DFT results

Co1 Mo2 (Fm-3m), under 10 GPa by DFT (PBE) -> a 5.651 Å, mass density 9.234 g/cc, avg. NN distance r<sub>NN</sub> 2.447 Å, minimum distance from Co to its nearest neighbors 2.447 Å, distance from Co to its farthest first-shell neighbor 2.447 Å, volume strain ε<sub>V</sub> -4.373 %
Ge1 Ni2 Pt2 Si3 (Pm), +1% uniaxial strain parallel to [010] by DFT (PBEsol) -> a 5.367 Å, b-axis lattice constant 3.510 Å, unit-cell parameter c 5.821 Å, mass density 10.06 g/cc, avg. NN distance r<sub>NN</sub> 2.328 Å, minimum distance from Ge to its nearest neighbors 2.347 Å
CrTiCN (Cm), +3.6% biaxial strain in the (001) plane by DFT (PBEsol) -> a 5.243 Å, b-axis lattice constant 3.098 Å, unit-cell parameter c 4.975 Å, mass density 5.542 g/cc, avg. NN distance r<sub>NN</sub> 2.092 Å, minimum distance from Cr to its nearest neighbors 2.067 Å
SiGe (P3m1), +2% biaxial strain in the (0001) plane by DFT (PBEsol) -> a 4.001 Å, unit-cell parameter c 12.77 Å, mass density 3.780 g/cc, avg. NN distance r<sub>NN</sub> 2.403 Å, minimum distance from Si to its nearest neighbors 2.351 Å, distance from Si to its farthest first-shell neighbor 2.436 Å